With r2SCAN molecular dynamics, we obtain for a recoiling Te atom in Sb2Te3 (tetradymite structure, bonded to 3 Sb, 140-atom cell at 0 K, at r2SCAN+rVV10's lattice, kicked about 3° off [000-1], 121° from pointing at a bonded neighbour, on a line that passes 2.2 Å from the Sb atom 4.8 Å ahead, one trajectory after a recoil of 10.9 eV) a residual misplaced atom count (interstitial, shifted or anti-site) of 2, a N_repl (same-species replacements) of 0.00 and a final PKA displacement of 2.1 angstrom.